First-principles data

Compound	Symmetry	Theory	Result
LaNiRhSbP	P4/nmm	r²SCAN	optical reflectivity R at 450 nm 40 %; optical reflectivity R at 550 nm 39 %; optical reflectivity R at 633 nm 42 %; optical reflectivity R at 650 nm 43 %
Ba2LaMnSe5	Cmc2_1	r2SCAN+rVV10	net spin moment 0.00 Bohr magnetons per atom